DFT results

Si(100)-(2×1):F with one F per dimer atom, etch step (*Si)2(*SiF)CF → the surface without it + CF2(g) (CF2 leaving, with its neighbour's F; C in place of the reacting Si atom), simulation box with 1.18 nm² in-plane area | r²SCAN+rVV10 (remark: the saddle covers only part of the step) | C-F distance at the transition state (a bond that the reaction forms): 1.67 Å | scissile Si–F bond length in the transition structure: 2.24 Å | C-Si distance at the transition state (a bond that the reaction breaks, shortest of 3): 1.92 Å | C-Si distance at the transition state (a bond that the reaction breaks, longest of 3): 2.90 Å | lower-bound value of the transition structure's imaginary frequency: 462 cm-1